1. glassy hafnium aluminum oxynitride (Hf$_{0.55}$Al$_{0.45}$O$_{1.121}$N$_{0.436}$): r²SCAN with HSE06's shift (remark: a learned potential made the glass) computed band gap energy by the Tauc method 4.18 eV, n (λ = 633 nm) 2.134
2. amorphous Ge36Ag5Te59: r²SCAN+rVV10 (remark: a learned potential made the glass) mass density ρ$_m$ 5.607 g cm⁻³, tensile modulus 25.2 GPa, average coordination number Z 3.04, avg. bond length 2.740 angstrom, energy of formation from the elements 0.0612 eV/atom
3. amorphous Ge31Se57S12: DFT (r2SCAN) (remark: a learned potential made the glass) ε$_s$ 7.44
4. glassy As$_{0.34}$Sb$_{0.33}$Te$_{0.33}$: r²SCAN+rVV10 (remark: a learned potential made the glass) mass density ρ$_m$ 5.713 g cm⁻³, tensile modulus 25.0 GPa, average coordination number Z 2.81, avg. bond length 2.746 angstrom, energy of formation from the elements 0.0689 eV/atom
5. glassy Ta$_{0.66}$Hf$_{0.17}$Ti$_{0.17}$O$_{2.33}$: r²SCAN with HSE06's shift (remark: a learned potential made the glass) computed band gap energy by the Tauc method 4.42 eV, n (λ = 633 nm) 2.143
6. amorphous In44Sn30Mg26 oxide: r²SCAN+rVV10 (remark: a learned potential made the glass) mass density ρ$_m$ 6.112 g cm⁻³, tensile modulus 122 GPa, mean number of nearest neighbours around a cation 5.58, avg. bond length 2.107 angstrom, energy of formation from the elements -2.00 eV/atom
7. glassy B$_{0.53}$Si$_{0.26}$P$_{0.21}$O$_{1.84}$: r²SCAN+rVV10 (remark: a learned potential made the glass) mass density ρ$_m$ 2.214 g cm⁻³, tensile modulus 42.9 GPa, mean number of nearest neighbours around a cation 3.55, avg. bond length 1.485 angstrom, energy of formation from the elements -2.57 eV/atom
8. glassy Se$_{0.57}$Ge$_{0.25}$Sb$_{0.18}$: DFT (r2SCAN) (remark: a learned potential made the glass) ε$_s$ 18.2